Computed values

r²SCAN+rVV10 run on PdScAlTe5 in P2/m finished: mass density = 5.62 g cm⁻³, decomposition energy (negative if stable) = 133 meV per atom, cohesive energy (E_coh) = 3.73 eV atom⁻¹, density of states at the Fermi level = 0.32 per eV per atom
r2SCAN run on CaZn2CoTe4 in No. 62 finished: mean atomic volume = 30.0 A^3/atom
r2SCAN run on GaAl4N5 in P21 finished: mass density = 3.88 g cm⁻³, decomposition energy (negative if stable) = 2 meV per atom, cohesive energy (E_coh) = 5.55 eV atom⁻¹
r²SCAN+DMFT at 600 K with a fixed double counting run on CrGa in No. 166, double counting: fixed, bands: r2scan, kelvin: 600 finished: magnetic-ion share of the DMFT DOS at the gap edge where that share is smaller (0 if gapless or if a wide band sets the gap) = 0.00 %
r2SCAN run on Ge2WO5 in No. 2 finished: mean atomic volume = 11.8 A^3/atom
r²SCAN+rVV10 run on GeO (germanous oxide) in No. 14 finished: shear modulus of elasticity = 25 GPa, Young's modulus (Y) = 58 GPa
r2SCAN run on ScNi2Al2Si in No. 191 finished: formation energy per atom = -0.66 eV atom⁻¹
r2SCAN run on ZnTi3V2N6 in No. 7 finished: formation energy per atom = -1.41 eV atom⁻¹
r2SCAN run on HgTeO2F2 in No. 63 finished: formation energy per atom = -1.40 eV atom⁻¹
DFT (HSE06) run on FeMoO4 (ferrous molybdate) in No. 12, start: HSE06 finished: HSE06 starting-point band gap for G0W0 = 1.48 eV
r2SCAN run on InZr3N5 in No. 51 finished: mass density = 6.23 g cm⁻³, decomposition energy (negative if stable) = 68 meV per atom, cohesive energy (E_coh) = 6.18 eV atom⁻¹
HSE06 run on LiNi3O4 in No. 65 finished: E (HSE06) = 250 GPa, elastic shear modulus μ at the HSE06 level = 99 GPa, incompressibility = 181 GPa
r2SCAN run on MoCr2Al8 in No. 12, ISPIN = 1 finished: mean atomic volume = 14.1 A^3/atom
r²SCAN+rVV10 run on Zn2Sb2S5 in No. 62, ISPIN = 1 finished: mass density = 4.16 g cm⁻³, cohesive energy (E_coh) = 3.24 eV atom⁻¹
r²SCAN+rVV10 run on Zn4Be3Se7 in No. 146 finished: mass density = 4.99 g cm⁻³, decomposition energy (negative if stable) = 13 meV per atom, cohesive energy (E_coh) = 3.52 eV atom⁻¹
r²SCAN+rVV10 run on RhInSb2 in No. 71 finished: net spin moment = 0.00 μ_B/atom
r2SCAN run on LaCuAl3 in No. 107 finished: mean atomic volume = 19.6 A^3/atom
r2SCAN run on Nb3Mn in No. 65 finished: shear modulus of elasticity = 67 GPa, Young's modulus (Y) = 176 GPa
G0W0 with the Wannier-Mott model (from r²SCAN) run on Na4CaCd3Zr2O10 in No. 1 finished: lowest zero-momentum exciton energy EX (G0W0/BSE) = 3.91 eV
r2SCAN run on CuGaO in No. 12 finished: mean atomic volume = 11.4 A^3/atom
r²SCAN+rVV10 run on NiIrTaTe2 in Pnma finished: bulk modulus B = 58 GPa
r2SCAN run on ZrGe3 in Pmma finished: mass density = 6.64 g cm⁻³, decomposition energy (negative if stable) = 32 meV per atom, cohesive energy (E_coh) = 4.77 eV atom⁻¹, density of states at the Fermi level = 0.20 per eV per atom
HSE06 run on Ag4WO5 in No. 79 finished: net spin moment = 0.00 μ_B/atom
PBEsol+DMFT at 600 K with a fixed double counting, paramagnetic run on Mn2CN in P-6m2, double counting: fixed, bands: pbesol, kelvin: 600 finished: energy gap from paramagnetic DMFT = 0.0 eV, m*/m_DFT from DMFT = 1.76, Sommerfeld coefficient γ per formula unit from DMFT = 12.4 mJ/(mol K²), largest long-time local moment (z component, paramagnetic DMFT) = 0.61 Bohr magnetons, largest DMFT instantaneous local moment m_inst along the spin quantisation axis = 2.10 Bohr magnetons
HSE06 run on wurtzite magnesium telluride finished: theoretical electronic band gap = 3.37 eV [measured: band gap 3.49 eV (β, wurtzite, direct)]
r²SCAN+DMFT at 600 K with a fixed double counting run on Sc2Mn3Si in No. 5, double counting: fixed, bands: r2scan, kelvin: 600 finished: magnetic-ion share of the DMFT DOS at the gap edge where that share is smaller (0 if gapless or if a wide band sets the gap) = 0.00 %
r2SCAN run on Co2TaO6 in No. 136 finished: bulk modulus B = 259 GPa
r2SCAN run on Nb3Mn3ZnSi2 in No. 174 finished: energy of the lowest non-ferromagnetic order relative to the ferromagnetic state = 47 meV per magnetic atom
r²SCAN+rVV10 run on AlZr2Se6 in No. 6 finished: mass density = 4.94 g cm⁻³, decomposition energy (negative if stable) = 29 meV per atom, cohesive energy (E_coh) = 4.85 eV atom⁻¹, density of states at the Fermi level = 0.03 per eV per atom
r²SCAN+rVV10 run on Cr3TeSe2(010) slab in No. 63 finished: γ_surf = 0.65 J/m²
r2SCAN run on Ba(O2)Cl(212) slab in No. 115 (remark: perhaps lowered by a distortion) finished: γ_surf = 0.17 J/m²
r²SCAN+U run on Mg4NiMn3O8 in C222 finished: mass density = 4.69 g cm⁻³, decomposition energy (negative if stable) = 27 meV per atom